Compound; Space group; System; Method; Result
GaSI; Pmn21, no. 31; neutral sulfur vacancy, 36-atom host supercell; M06-SX; computed gap between the highest occupied and lowest unoccupied levels 0.962 eV
Ti-Ru-Ir-Al compound Ti2Ru3Ir3Al4; Imm2, no. 44; neutral ruthenium vacancy (site 2 of 3), 24-atom host supercell; SCAN; density of states within about 0.4 eV of the Fermi energy 0.220 states/eV per atom
hafnium nitride Hf2N; P-3m1, no. 164; -; r2SCAN+SOC; E_f -1.4 eV atom⁻¹
NbSiSb; P4/nmm, no. 129; (100)-oriented surface, 5.4 Å slab; TASK; density of states within about 0.2 eV of the Fermi energy 0.553 states/eV per atom